{"formula": "monoclinic HfO2", "sg": "P21/c", "case": "Ru on Hf's site, charge +1, spin 3/2, about C1 symmetry, nucleus: Ru with 6 O at 1.87 to 2.06 Å, part of the defect and with the most spin", "xc": "DD-PBE0 on HSE06 geometries", "remark": "transition-metal guests' couplings missed their lab check; the orbital term is left out, and may be large", "isotropic hyperfine coupling constant a_iso for ruthenium-101 [MHz]": 68.9, "axial component b of the ¹⁰¹Ru hyperfine tensor (A∥ = A_iso + 2b) [MHz]": -2.25}
{"formula": "bixbyite In2O3", "sg": "Ia-3", "case": "Ru on In's site, charge +2, spin 3/2, on the In site with 6 O at a mean 2.18 Å, about S6 symmetry, nucleus: Ru with 6 O at 1.96 to 1.97 Å, part of the defect and with the most spin", "xc": "HSE", "remark": "transition-metal guests' couplings missed their lab check; the orbital term is left out, and may be large", "isotropic hyperfine coupling constant a_iso for ruthenium-101 [MHz]": 65.5, "axial component b of the ¹⁰¹Ru hyperfine tensor (A∥ = A_iso + 2b) [MHz]": -1.39}